DFT results

According to LAK on r²SCAN geometries, a Ga atom (bonded to 5 O at 1.89 to 2.10 Å) in reduced-density amorphous InGaZnO4 (ρ = 5.53 g cm⁻³) (defect-free, melt-quenched sample 1) (remark: such values missed their lab check; a learned potential made the glass) has a C_Q(⁷¹Ga) of 12.3 MHz.